In3GaN4 (P63mc); HSE06@PBE; calculated bandgap energy 1.16 eV
HfZrS4, two-dimensional (2D) nanosheet, uniaxially strained by +3.6% along a shortest lattice vector; DFT (PBE); calculated bandgap energy 1.29 eV
Sn2Ge2SeSTe2 (Pm); HSEsol; calculated bandgap energy 0.74 eV
Mg2CdZnS4 (Cm); HSE06@PBE; calculated bandgap energy 3.23 eV
Ir5Ni2Pt (Pm), pressure: 6 GPa; DFT (PBEsol); calculated bandgap energy 0.00 eV
Rh3Al (P-6m2); DFT (PBEsol); calculated bandgap energy 0.00 eV
Ge2TeSe (Pmc21); DFT-LDA; calculated bandgap energy 0.36 eV
In2BAlN4 (Pm); PBE0@PBE; calculated bandgap energy 2.57 eV